DFT results

Rh2SnTe (P2_1/c); r²SCAN; elastic constant (C11): 185 GPa; elastic constant (C12): 88.2 GPa; elastic constant (C13): 136 GPa; elastic constant (C22): 157 GPa; elastic constant (C23): 114 GPa; elastic constant (C33): 198 GPa
ScPd4Sn (C2/m); r²SCAN; elastic constant (C11): 227 GPa; elastic constant (C12): 141 GPa; elastic constant (C13): 83.9 GPa; elastic constant (C22): 181 GPa; elastic constant (C23): 125 GPa; elastic constant (C33): 229 GPa
C8H10FeO4 (P-1); r²SCAN+rVV10; elastic constant (C24): 1.6 GPa; elastic constant (C25): -0.2 GPa; elastic constant (C26): -2.9 GPa; elastic constant (C34): 0.8 GPa; elastic constant (C35): -8.6 GPa; elastic constant (C36): -1.4 GPa
TaNbMo (Fmm2); r²SCAN; elastic constant (C11): 340 GPa; elastic constant (C12): 146 GPa; elastic constant (C13): 166 GPa; elastic constant (C22): 271 GPa; elastic constant (C23): 172 GPa; elastic constant (C33): 326 GPa
MgFeF6 (P-1); r²SCAN+U; elastic constant (C45): -1.9 GPa; elastic constant (C46): -2.9 GPa; elastic constant (C56): -28.1 GPa
SrBiMnFeO6 (R3); r²SCAN+U; elastic constant (C15): -9.8 GPa
Ag2SnTe3 (Cmc2_1); r²SCAN+rVV10; elastic constant (C44): 8.9 GPa; elastic constant (C55): 10.6 GPa; elastic constant (C66): 11.3 GPa
Ni5Si3 (I4cm); r²SCAN; elastic constant (C11): 273 GPa; elastic constant (C12): 228 GPa; elastic constant (C13): 142 GPa; elastic constant (C33): 169 GPa; elastic constant (C44): 60.3 GPa; elastic constant (C66): 96.6 GPa
In4Sn3O12 (P1); r²SCAN; elastic constant (C45): -14.5 GPa; elastic constant (C46): -4.1 GPa; elastic constant (C56): -3.8 GPa
Y5Sc4Pd4 (I4/m); r²SCAN; elastic constant (C11): 85.8 GPa; elastic constant (C12): 51.1 GPa; elastic constant (C13): 59.5 GPa; elastic constant (C33): 91.7 GPa; elastic constant (C44): 29.3 GPa; elastic constant (C66): 13.9 GPa
Rh2NbIn (P4/mmm); r²SCAN; elastic constant (C11): 301 GPa; elastic constant (C12): 130 GPa; elastic constant (C13): 156 GPa; elastic constant (C33): 283 GPa; elastic constant (C44): 103 GPa; elastic constant (C66): 62.4 GPa
EuPdH3 (Pm-3m); r²SCAN; elastic constant (C11): 146 GPa; elastic constant (C12): 70.2 GPa; elastic constant (C44): 42.3 GPa